First-principles data

GaAsO3 (R3m); HLE16; hole mass (harmonic mean over directions): 2.012 m_e
LiAgGa2S4 (No. 121), ε_biax = +2.4% in the (001) plane, all other strains zero; DFT (LDA); energy relative to the unstrained cell: 9.866 meV/atom; mean in-plane stress, positive in tension: 3.170 GPa
ordered Mg0.8Zn0.2Se (No. 160); DFT-PBEsol; lowest optical phonon at the zone centre (negative if imaginary): 30.84 cm⁻¹
Cs3LuBrCl5 (No. 1); DFT-PBEsol; mean electron effective mass: 0.42 m_e
V4Rh (No. 12); r2SCAN+rVV10; volume: 13.1 Å³/atom
ordered W0.5Mo0.5Rh (No. 25); DFT-HSE06 (remark: doubtful); mean Fermi velocity: 6.103 10⁵ m/s
LaAlBr6 (No. 225); PET-MAD-S 1.6 (machine-learned potential); longitudinal speed of sound in a polycrystal: 4.044 km/s; transverse speed of sound in a polycrystal: 2.171 km/s; elastic Debye temperature: 211.4 K
Li4CuNBrCl (Imm2), +0.5% biaxial strain in the (010) plane; DFT-PBEsol; lowest optical phonon at the zone centre (negative if imaginary): 88.06 cm⁻¹
Ca2Ag3Sn (No. 166); SevenNet-l3i5 (machine-learned potential); volume: 23.7 Å³/atom
InGaSTe (No. 164); HSE06+D3(BJ); mean electron effective mass: 0.15 m_e
cobalt(II) oxide (No. 36); DFT-PBEsol; net magnetic moment: 0.00 μB/atom
Ba2PdO4 (No. 65); MACE-MPA-0 (machine-learned potential); formation energy: -1.77 eV/atom